First-principles data

amorphous oxide with a metal composition of In:Ga:Zn = 4:1:1, O atom (bonded to 3 In; to 3 In and 1 Ga without the defect; 2.87 Å from the defect) at an O vacancy holding one H (charge -1; as H on metal; the missing O was bonded to 1 In and 2 Ga; nearest metals Zn at 1.7 Å, In at 1.8 Å, In at 2.3 Å, In at 2.4 Å and Ga at 3.5 Å) | LAK on r2SCAN geometries (remark: such values missed their lab check; a learned potential made the glass; metals trap two of the electrons, and in HSE06 such forms are almost never as stable as charge +1; the sign means little, as η is near 1) | ¹⁷O NMR quadrupolar coupling parameter C_Q 2.83 MHz
InGaZnO$_{4}$ in the amorphous phase, O atom (bonded to 2 In and 1 Ga; 3.13 Å from the defect) at an O vacancy holding two H (charge +2; as one H on metal and a hydroxyl; the missing O was bonded to 2 Ga and 1 Zn; nearest metals Ga at 2.0 Å, Zn at 2.1 Å, Ga at 2.5 Å, Ga at 3.1 Å and In at 3.4 Å) | HSE06 on r2SCAN geometries (remark: such values missed their lab check; a learned potential made the glass) | ¹⁷O NMR quadrupolar coupling parameter C_Q 5.87 MHz
amorphous In-Ga-Zn oxide (In:Ga:Zn = 10:1:1), O atom (bonded to 3 In; 2.78 Å from the defect) at an O vacancy (charge +2; the missing O was bonded to 4 In; nearest metals In at 2.1 Å, In at 2.3 Å, In at 2.7 Å, In at 2.9 Å and In at 3.2 Å) | LAK on r2SCAN geometries (remark: such values missed their lab check; a learned potential made the glass) | ¹⁷O NMR quadrupolar coupling parameter C_Q 5.20 MHz
Ga$_{2}$O$_{3}$ in the amorphous phase, O atom (bonded to 3 Ga at 1.80 to 1.91 Å), defect-free, quenched sample 4 | DFT (r2SCAN) (remark: such values missed their lab check; a learned potential made the glass) | ¹⁷O NMR quadrupolar coupling parameter C_Q 5.13 MHz | electric-field-gradient (EFG) asymmetry η 0.43
In$_{2}$O$_{3}$ in the amorphous phase, O atom (bonded to 3 In at 2.04 to 2.18 Å), defect-free, quenched sample 1 | r2SCAN with semicore states (remark: such values missed their lab check; a learned potential made the glass) | ¹⁷O NMR quadrupolar coupling parameter C_Q 3.43 MHz
amorphous oxide with a metal composition of In:Ga:Zn = 1:4:1, O atom (bonded to 1 In, 2 Ga and 1 Zn at 1.97 to 2.07 Å), defect-free, quenched sample 1 | LAK on r2SCAN geometries (remark: such values missed their lab check; a learned potential made the glass) | ¹⁷O NMR quadrupolar coupling parameter C_Q 2.57 MHz
amorphous In-Ga-Zn oxide (In:Ga:Zn = 3:1:1), O atom (bonded to 2 In, 1 Ga and 1 Zn; 3.46 Å from the defect) at an O vacancy (charge 0; the missing O was bonded to 3 In; nearest metals In at 1.9 Å, In at 1.9 Å, In at 2.0 Å, Ga at 3.5 Å and In at 3.8 Å) | DFT (r2SCAN) (remark: such values missed their lab check; a learned potential made the glass) | ¹⁷O NMR quadrupolar coupling parameter C_Q 3.02 MHz | electric-field-gradient (EFG) asymmetry η 0.60
amorphous oxide with a metal composition of In:Ga:Zn = 2:1:1, O atom (bonded to 2 In and 2 Zn at 1.97 to 2.32 Å), defect-free, quenched sample 3 | DFT (r2SCAN) (remark: such values missed their lab check; a learned potential made the glass) | ¹⁷O NMR quadrupolar coupling parameter C_Q 1.24 MHz | electric-field-gradient (EFG) asymmetry η 0.12